{"compound": "LaHfCo6B4", "space_group": "Pmmm, no. 47", "method": "r2SCAN", "net magnetic moment μ [μB per atom]": 0.00}